Computed values

Crystal, Space group, System, Theory, Remark, Result
Ba2TiRuO6, I4/mmm, -, rev-vdW-DF2, -, mean density of states in a window of roughly ±0.4 eV centred on E_F 0.314 states/eV per atom; electron spin polarization in an energy window around E_F -43.98 %; maximum spin magnetic moment on a single atom 1.349 μ_B
Sc3Cu6Ga5, #12, "neutral Ga vacancy (5-fold site), periodic cell with 28 atoms", SOGGA, -, mean density of states in a window of roughly ±0.4 eV centred on E_F 0.519 states/eV per atom
Ti3VWC5, R3m, -, r²SCAN, -, mean density of states in a window of roughly ±0.4 eV centred on E_F 0.350 states/eV per atom
YNiP, #194, -, LDA, -, mean density of states in a window of roughly ±0.4 eV centred on E_F 0.491 states/eV per atom
Sc2Ni3Si, #194, -, r²SCAN, -, mean density of states in a window of roughly ±0.4 eV centred on E_F 0.555 states/eV per atom
Ti2NbMo5, I4/mmm, "neutral Mo-on-Nb antisite, 32-atom cell", r²SCAN, -, mean density of states in a window of roughly ±0.4 eV centred on E_F 0.957 states/eV per atom
WCrB2, #109, "(110) slab, d_slab = 4.3 Å", GGA-PBEsol, -, mean density of states in a window of roughly ±0.4 eV centred on E_F 0.580 states/eV per atom
hafnium disilicide, #15, "Gd-on-Hf substitution, site fraction 1/10", mBEEF, -, mean density of states in a window of roughly ±0.4 eV centred on E_F 0.206 states/eV per atom; electron spin polarization in an energy window around E_F -2.18 %; net spin magnetisation per cell 7.041 μ_B; maximum spin magnetic moment on a single atom 6.903 μ_B
Ca2BiAs, P4/mmm, -, r²SCAN, -, mean density of states in a window of roughly ±0.4 eV centred on E_F 0.396 states/eV per atom
TiPdGe, #187, "neutral Ti-on-Pd antisite defect, periodic cell with 36 atoms", WC, -, mean density of states in a window of roughly ±0.4 eV centred on E_F 0.705 states/eV per atom
Au3In3Sn, R-3, "Bi substituting for Sn, 1 in 4", r²SCAN+SOC, -, mean density of states in a window of roughly ±0.4 eV centred on E_F 0.380 states/eV per atom
NiBi2, #205, -, r²SCAN+rVV10, -, mean density of states in a window of roughly ±0.4 eV centred on E_F 0.515 states/eV per atom
Hf3Te2, #139, -, rVV10, -, mean density of states in a window of roughly ±0.4 eV centred on E_F 0.638 states/eV per atom
RuPt4NiGe4, #38, -, GGA-PBEsol, -, mean density of states in a window of roughly ±0.4 eV centred on E_F 0.477 states/eV per atom
MgIrAgIn, F-43m, "neutral Ag-on-Ir antisite, 32-atom cell", LDA, -, mean density of states in a window of roughly ±0.4 eV centred on E_F 0.378 states/eV per atom
SrYIr4, #216, "Na-on-Sr substitution, site fraction 1/4", BLYP, -, mean density of states in a window of roughly ±0.4 eV centred on E_F 0.683 states/eV per atom
Fe3Co4Si, #139, -, r²SCAN, -, mean density of states in a window of roughly ±0.4 eV centred on E_F 0.389 states/eV per atom; electron spin polarization in an energy window around E_F -28.02 %; maximum spin magnetic moment on a single atom 3.150 μ_B
Ni12CrGe5, #12, short dopant–dopant distance, HSE, -, mean density of states in a window of roughly ±0.4 eV centred on E_F 0.298 states/eV per atom; electron spin polarization in an energy window around E_F 2.23 %; net spin magnetisation per cell 15.72 μ_B; maximum spin magnetic moment on a single atom 3.332 μ_B
SrRuSn3, #107, "Pb-on-Sn substitution (6-fold site), site fraction 1/15", optB88-vdW, "doubtful: the cells may differ in a second way, such as a distortion that only some of them made, so their differences needn't come from the stated change", mean density of states in a window of roughly ±0.4 eV centred on E_F 0.611 states/eV per atom
HfTi2In, #123, -, r²SCAN, -, mean density of states in a window of roughly ±0.4 eV centred on E_F 1.108 states/eV per atom
CaPt3B, #99, "S-on-B substitution, site fraction 1/8", mBEEF, -, mean density of states in a window of roughly ±0.4 eV centred on E_F 0.309 states/eV per atom
SrPdCuAsSb, Cmme, -, r²SCAN, -, mean density of states in a window of roughly ±0.4 eV centred on E_F 0.421 states/eV per atom
TaMo2S6, -, "neutral Mo vacancy (site 1 of 2) in a sheet, periodic cell with 27 atoms", r²SCAN+SOC, -, mean density of states in a window of roughly ±0.4 eV centred on E_F 0.453 states/eV per atom
CoIn6, P4/mmm, "Pb substituting for In (site 2 of 3), 1 in 24", r²SCAN+SOC, -, mean density of states in a window of roughly ±0.4 eV centred on E_F 0.592 states/eV per atom
Nb2RuAl3, #194, -, HSE, "doubtful: the average over energy may be far from the value at the Fermi level itself, and can even change the other way", mean density of states in a window of roughly ±0.4 eV centred on E_F 0.494 states/eV per atom
TaSn3S4Se4, P2/m, -, HSE06+D3(BJ), -, mean density of states in a window of roughly ±0.4 eV centred on E_F 0.139 states/eV per atom
Zr4Co7Ge3Si3, #160, "neutral Si-on-Co antisite defect (6-fold site), periodic cell with 34 atoms", r²SCAN, -, mean density of states in a window of roughly ±0.4 eV centred on E_F 0.606 states/eV per atom
LiBa3Ta2O9, #164, -, r²SCAN, -, mean density of states in a window of roughly ±0.4 eV centred on E_F 0.634 states/eV per atom
TiWRu3Co3, #115, "Zr-on-Ti substitution, site fraction 1/4", HISS, -, mean density of states in a window of roughly ±0.4 eV centred on E_F 0.592 states/eV per atom
Pt2PdSi4, #166, "Ag-on-Pt substitution, site fraction 1/8", GGA-PBEsol, -, mean density of states in a window of roughly ±0.4 eV centred on E_F 0.323 states/eV per atom
Ag7Cu2, #12, "neutral B interstitial, periodic cell with 36 atoms", r²SCAN, -, mean density of states in a window of roughly ±0.4 eV centred on E_F 0.258 states/eV per atom
ordered In0.5Ga0.5S, #140, "neutral Ga vacancy, periodic cell with 32 atoms", r²SCAN, -, mean density of states in a window of roughly ±0.4 eV centred on E_F 0.317 states/eV per atom